First-principles data

## copper interstitial in amorphous Ni<sub>50</sub>Zr<sub>50</sub>, initial guess: largest voids, structure relaxed, mean across sites
PBEsol on r2SCAN geometries results
remark: not checked against measurements; a learned potential made the glass
E<sub>sol</sub> (ref. bulk Cu): 0.17 eV
E<sub>sol</sub> at the TS of the minimum-barrier hop (vs. bulk Cu): 0.87 eV

## bare TiN(100), (2,4-dimethylpentadienyl)(ethylcyclopentadienyl)ruthenium adsorbed on a full inhibitor layer of butylphosphonic acid (bound by BuPO3H2 → PC4H10O3* + ½ H2; 5.6 per nm²), less one molecule per cell,, 1.78 nm² cell
rev-vdW-DF2//r2SCAN+rVV10 results
remark: not checked against measurements
E<sub>ads</sub> of the molecule (negative = bound): -0.61 eV

## wurtzite BeO alloyed with Zn at 8.33% of the cation sites, 0 GPa, Be<sub>44</sub>Zn<sub>4</sub>O<sub>48</sub> quasirandom supercell, single configuration
r2SCAN+rVV10 results
remark: not checked against measurements
thickness-extensional coupling factor squared, k_t²: 0.5 %

## isolated neutral Mg–I atom pair, lowest state found, referenced to the free atoms
scalar-relativistic Hartree-Fock results
remark: not checked against measurements
interatomic potential at 1.1 Å: 76.83 eV
interatomic potential at 1.2 Å: 53.31 eV
interatomic potential at 1.3 Å: 37.67 eV
interatomic potential at 1.4 Å: 26.69 eV
interatomic potential at 1.5 Å: 18.66 eV
interatomic potential at 1.6 Å: 12.68 eV